Computed values

crystal	symmetry	system	functional	remark	result
aqueous [Co(NO3)(OH)(H2O)4]	-	octahedral, quartet, ligand bound by 1 O; ligand, in any protonation state: nitrate	B3LYP-D4/C-PCM with no outer waters	-	r(O–H) for the most positive H 0.971 Å; zero-point vibrational energy 329.5 kJ mol⁻¹; Co coordination number 6
zinc-blende GaAs	F-43m	vacancy of Ga, charge -2, spin 1/2, about C3v symmetry, nucleus: Ga with 4 As at 2.45 to 2.48 Å, 2.45 Å from the atom with the most spin, mean of 3 alike	r2SCAN on HSE06 geometries	sensitive to the k-mesh	integrated spin magnetization in the atom's Voronoi volume 0.014 electrons